LDA (VWN) run on Rh (space group Fm-3m), (311)-oriented surface, 11.4 Å film (remark: doubtful: it includes the strain energy of another functional's geometry) finished: γ_surf = 3.12 J m⁻²
PBEsol run on CdMg3SeTe2S (space group Pmm2) finished: direction-averaged hole mass mh (harmonic mean) = 0.610 mₑ, Hill-averaged shear modulus GH = 13.79 GPa, isotropic Young's modulus in the Voigt–Reuss–Hill (VRH) scheme = 37.48 GPa, largest normal-mode wavenumber at the simulation cell's Brillouin-zone center = 309.5 cm⁻¹, E_mix (ref. CdMg3SeTe3 and CdMg3SeS3, both Pmm2) = 10.28 meV atom⁻¹, VRH Poisson's ratio = 0.359